Computed values

When a Zr atom (in C5H6OZr; bonded to O and 5 C, and to 3 O of the surface) of the adsorbed product of the step (O)2Zr(C5H5)(NMe2)* + H2O → (O)2Zr(C5H5)(OH)* + HNMe2 (earlier: ZrCp(NMe2)3 binds at O-H and loses NMe2 as HNMe2, then the grafted group loses NMe2 as HNMe2 to another O-H) on ($\bar{1}$11)-oriented monoclinic ZrO$_{2}$ after surface hydroxylation (4.5 × 10¹⁴ OH/cm² in bridging sites) (adsorbate coverage of 0.75 per nm²) is calculated with PBEsol ΔSCF on r2SCAN+rVV10 geometries (remark: its lab check passed, but had no case like this; its calibration, in a metal, may not carry over; the product may have lower forms; less sure for a transition metal in a compound), the Zr 3d5/2 BE (vs. E$_{vac}$ of the adsorbate-free surface, one-point calibration to experiment) is 185.58 eV.